First-principles data

1. Mg6Se5S in No. 12: r²SCAN calculated band gap 2.58 eV
2. Sc7Al3 in Immm, (013) surface: GGA-PBEsol surface energy 1.48 J/m²
3. delafossite LuAgO2(01-12) surface: r²SCAN ionization potential 5.30 eV
4. MgSO3 in No. 62: r²SCAN energy of formation -1.98 eV per atom [expt.: MgSO3 (phase not stated): formation enthalpy = -241 kcal/mol (298 K)]
5. CrCoGe in No. 194: r²SCAN calculated band gap 0.00 eV
6. Na2SrO2 in P-3m1: G₀W₀@r²SCAN, before the exciton calculated band gap by G0W0, before the exciton 5.19 eV
7. Y6WO12 in R-3, temperature: 300, mass of: Y, mass: 140.1: Boltzmann equation in PET-MAD, on a structure that the potential relaxed and DFT didn't, with Y's mass set to 140.1 mean lattice thermal conductivity at 300 K by the Boltzmann equation in a learned potential, with one element's mass changed 3.89 W/(m K), lattice thermal conductivity in its best direction at 300 K by the Boltzmann equation in a learned potential, with one element's mass changed 4.80 W/(m K), lattice thermal conductivity in its worst direction at 300 K by the Boltzmann equation in a learned potential, with one element's mass changed 3.44 W/(m K), ratio of the best direction's lattice thermal conductivity to the worst's at 300 K by the Boltzmann equation in a learned potential, with one element's mass changed 1.40, mean lattice thermal conductivity with one isotope of each element at 300 K by the Boltzmann equation in a learned potential, with one element's mass changed 3.90 W/(m K), mean width of the phonons, as a share of their frequency, at 300 K by the Boltzmann equation in a learned potential, with one element's mass changed 2.58 %
8. Na3Se2S in No. 189: G₀W₀@r²SCAN electrons' onset of fast impact ionisation by G0W0 9.41 eV, calculated band gap by G0W0, as the ionisation rates use it 2.01 eV, holes' onset of fast impact ionisation by G0W0 10.8 eV, lifetime of electrons 15 eV above the conduction bottom by G0W0 1.08 fs
9. ScCrC2 in Pmmn: r²SCAN (remark: the magnetic order is undecided) largest atomic moment 1.21 μB, magnetisation 0.31 T, size of the spin polarisation at Fermi level 3 %, lead of parallel spins over the best other order 4 meV per magnetic atom
10. Rb3AuPb4 in No. 59: r²SCAN net moment 0.00 μB per atom
11. La4B2N5 in C2/m: optB86b-vdW volume 14.8 Å³ per atom
12. CuFeGa4O8 in No. 119: r²SCAN+U (remark: the magnetic order is undecided) net moment 0.36 μB per atom
13. CdZnSi2P4 in No. 82: TASK calculated excess of the least direct gap over the band gap in TASK 0.00 eV
14. Ce2Pt8B in No. 38: r²SCAN volume 17.6 Å³ per atom
15. hexagonal Mn5Si3: r²SCAN shear modulus 89 GPa, Young's modulus 222 GPa
16. MgZr3Co8(0001) surface in No. 160: r²SCAN surface energy 2.12 J/m²
17. Mg2InSbN4 in Pmn21: r²SCAN density 5.09 g/cm³, energy above competing phases 7 meV/atom, cohesive energy 3.89 eV/atom
18. KNaMg2Si4O10F2 in No. 12: r²SCAN (remark: without LO-TO splitting) top optical phonon 1148 cm⁻¹
19. CaMoN3 in C2/m: r²SCAN energy of formation -0.76 eV per atom
20. CdAl4O7 in No. 15: r²SCAN lattice thermal conductivity in its best direction at 300 K by the Boltzmann equation in r2SCAN 10.37 W/(m K)
21. Cl in No. 64: rev-vdW-DF2 net moment 0.00 μB per atom
22. GaAl4Sb5 in No. 44: r²SCAN+rVV10 shear modulus 33 GPa, Young's modulus 82 GPa
23. LuInO3 in P63cm: r²SCAN, averaged at 300 K, over all directions mean hole mass 2.77 mₑ
24. Tl2Ag2SnTe4 in No. 42, temperature: 600, phases: crystal: r²SCAN volume of the crystal at 600 K, by ab initio dynamics 33.66 Å³ per atom